The initial uptake of dicarbonyl(methylcyclopentadienyl)(nitrosyl)molybdenum after the inhibitor (dimethylamino)trimethylsilane (100 Pa; a layer with a one-molecule gap in each cell wherever it stays) on bare TiN(100) versus amorphous Al2O3 with 7.2 OH per nm² (precursor at 10 Pa) was studied in transition-state theory on optB88-vdW//r2SCAN+rVV10 (no better than guessing on published processes) (remark: r2SCAN+rVV10 missed its lab check on sticking probabilities; first steps on ideal surfaces, not a film's selectivity; one patch of a glass that a learned potential made; the slab has a lower form; this approach missed its lab check on selectivity), where its log₁₀ of the uptake selectivity ratio, TiN(100) over Al2O3, at 150 °C equals 4.1.